Computed values

[HSE06 on r2SCAN geometries] Sb2Te3, recoiling Sb atom, tetradymite structure, bonded to 6 Te, 140-atom cell at 0 K, at r2SCAN+rVV10's lattice, kicked along [-0.07 1 -0.93 -0.04], 44° from pointing at a bonded neighbour, on a line that passes 2.0 Å from the Sb atom 3.8 Å ahead, one trajectory after a recoil of 9.95 eV (remark: not checked against measurements): trajectory maximum of E_pot − E_pot(perfect crystal) = 7.05 eV
[PBEsol on r2SCAN geometries] K_Ta in a-Ta4N, average over sites (remark: not checked against measurements; a learned potential made the glass): substitution energy relative to bulk K and bulk Ta = 5.13 eV